{"formula": "TaNb3Ru", "sg": "Cm, monoclinic", "xc": "HISS", "remark": "doubtful: it includes the strain energy of another functional's geometry", "E_mix (ref. Nb4Ru and Ta4Ru, both R-3m) [meV atom⁻¹]": 22.60}